First-principles data

Calculations on the (100) surface of CoAlGe (P4/nmm) (7.8 Å film) with SOGGA yield a D(E) averaged from about 0.2 eV below to about 0.2 eV above E_F of 0.664 states/eV per atom and a maximum local spin moment of 0.000 μB. Calculations on Al5 Ni2 Pt2 Rh1(110) surface (P4/mmm) (4.2 Å thick film) with SOGGA yield a D(E) averaged from about 0.2 eV below to about 0.2 eV above E_F of 0.601 states/eV per atom. With TM, we obtain for the (110) surface of Ru2IrSi3 (P4/mmm) (6.3 Å film) (remark: doubtful) a D(E) averaged from about 0.2 eV below to about 0.2 eV above E_F of 0.376 states/eV per atom. With PBEsol, we obtain for a (110) film of Nb4VC5 (about 9 Å thick ({321} on the underlying cubic axes), with Mo for the outermost Nb) a D(E) averaged from about 0.2 eV below to about 0.2 eV above E_F of 0.492 states/eV per atom. Calculations on the (11-20) surface of Ba2IrNiZn6 (R-3m) (9.9 Å film) with r²SCAN+rVV10 yield a D(E) averaged from about 0.2 eV below to about 0.2 eV above E_F of 0.434 states/eV per atom. With r²SCAN+SOC, we obtain for Cu2 Ga1 Zr1(110) surface (Fm-3m) (6.5 Å thick film) a D(E) averaged from about 0.2 eV below to about 0.2 eV above E_F of 0.565 states/eV per atom. With BEEF-vdW, we obtain for a (0001)-oriented film of Co3 Ti1 (thickness ≈ 8 Å, Pt substituted for the outermost Ti) (remark: doubtful) a D(E) averaged from about 0.2 eV below to about 0.2 eV above E_F of 1.043 states/eV per atom, a spin polarisation near the Fermi level of -62.61 % and a maximum local spin moment of 1.555 μB. Calculations on Ge1 Ni2 Si1(010) surface (Pmc21) (16.9 Å thick film) with LDA yield a D(E) averaged from about 0.2 eV below to about 0.2 eV above E_F of 0.426 states/eV per atom. With HSE06, we obtain for Au1 Cu3(100) surface (I4/mmm) (7.4 Å thick film) (remark: doubtful) a D(E) averaged from about 0.2 eV below to about 0.2 eV above E_F of 0.222 states/eV per atom. With TM, we obtain for Ag3 F2 Se1(010) surface (Immm) (7.7 Å thick film) a D(E) averaged from about 0.2 eV below to about 0.2 eV above E_F of 0.252 states/eV per atom. With N12, we obtain for AgIn4 (I4/m) a D(E) averaged from about 0.2 eV below to about 0.2 eV above E_F of 0.453 states/eV per atom. Calculations on the (110) surface of HoSb (Fm-3m) (4.3 Å film) with PBEsol yield a D(E) averaged from about 0.2 eV below to about 0.2 eV above E_F of 1.999 states/eV per atom, a spin polarisation near the Fermi level of -71.67 % and a maximum local spin moment of 3.577 μB. Calculations on P4 Sb1 Y5(11-20) surface (R-3m) (6.0 Å thick film) with r2SCAN yield a D(E) averaged from about 0.2 eV below to about 0.2 eV above E_F of 0.398 states/eV per atom. Calculations on a (10-11)-oriented film of Al1 P3 (thickness ≈ 10 Å, Ga substituted for the outermost Al) with LDA yield a D(E) averaged from about 0.2 eV below to about 0.2 eV above E_F of 0.088 states/eV per atom. With r2SCAN, we obtain for Co5 V1 (Cmmm) (remark: doubtful) a D(E) averaged from about 0.2 eV below to about 0.2 eV above E_F of 0.843 states/eV per atom, a spin polarisation near the Fermi level of -62.75 % and a maximum local spin moment of 1.710 μB. With MS1, we obtain for Cu2 Zn1 Zr1(110) surface (Fm-3m) (4.3 Å thick film) (remark: doubtful) a D(E) averaged from about 0.2 eV below to about 0.2 eV above E_F of 0.589 states/eV per atom. Calculations on Al1 Ca1 Pt1(100) surface (P4/nmm) (6.3 Å thick film) with PBEsol (remark: doubtful) yield a D(E) averaged from about 0.2 eV below to about 0.2 eV above E_F of 0.482 states/eV per atom. With r2SCAN, we obtain for the (101) surface of Nb4VGa3 (I4/mcm) (6.7 Å film) a D(E) averaged from about 0.2 eV below to about 0.2 eV above E_F of 0.763 states/eV per atom. Calculations on Ag3 Cu1 (P4/nmm) with PBEsol yield a D(E) averaged from about 0.2 eV below to about 0.2 eV above E_F of 0.281 states/eV per atom, a G_H of 37.44 GPa, a Hill-averaged Young's modulus of 102.3 GPa, a C11 of 184.2 GPa, a C12 of 84.03 GPa and a C13 of 116.9 GPa. Calculations on Al1 Ta1 Y1(100) surface (P4/nmm) (8.1 Å thick film) with PBEsol yield a D(E) averaged from about 0.2 eV below to about 0.2 eV above E_F of 1.070 states/eV per atom. Calculations on Pd3 Te4(10-11) surface (R-3m) (3.5 Å thick film) with LDA yield a D(E) averaged from about 0.2 eV below to about 0.2 eV above E_F of 0.371 states/eV per atom. With AM05, we obtain for Mo1 W6(100) surface (Fmmm) (7.9 Å thick film) a D(E) averaged from about 0.2 eV below to about 0.2 eV above E_F of 0.865 states/eV per atom. With HISS, we obtain for Mn1 Ta1(110) surface (Pm-3m) (6.4 Å thick film) a D(E) averaged from about 0.2 eV below to about 0.2 eV above E_F of 0.302 states/eV per atom, a spin polarisation near the Fermi level of -55.26 % and a maximum local spin moment of 3.644 μB. Calculations on Ga1 Ge1 Y1(11-20) surface (P3m1) (6.2 Å thick film) with r²SCAN+D3(BJ)-ATM (remark: doubtful: the cell's symmetry or starting geometry may have kept it from a lower structure) yield a D(E) averaged from about 0.2 eV below to about 0.2 eV above E_F of 0.533 states/eV per atom.